DFT results

PBEsol predicts that Ga5AlN2P4 (Cm) has a lattice constant a of 13.55 Å, a lattice constant b of 3.620 Å, a lattice constant c of 8.568 Å, a density of 4.331 g/cm³, a mean distance to the nearest neighbour of 2.130 Å and a β of the conventional cell of 105.8 °.